DFT results

At the HISS level, LaNd2SnO in P4/mmm (+1% biaxial strain in the (001) plane) (remark: doubtful: the cells may be in different spin or electronic states, so their differences needn't come from the stated change) shows a largest single-site spin moment (m_max) of 3.023 Bohr magnetons.